Simulation summary

MEAM (force field) predicts that a neutral Co vacancy in Co (space group Fm3̄m) (vs. pure elements, 27 atoms/cell) has a formation energy of 1.56 eV. As measured, Co (fcc, Fm-3m) has a vacancy formation energy of 1.25 eV (polycrystal, 833 to 1333 K, inferred from quenched-in internal friction, attribution to single vacancies uncertain, quenching).